rearranged form of amorphous Si3N4 with F and NH, one impact of a neutral 25 eV H atom, incident along the normal, on a line that passes 1.77 Å from H 0.7 Å above the top and 1.30 Å from N at the top, slab at 0 K, at the moment of the greatest force on the projectile by r2SCAN molecular dynamics (remark: the total energy wasn't well conserved; one trajectory, not a mean; a learned potential made the glass) -> instantaneous projectile kinetic energy 9.16 eV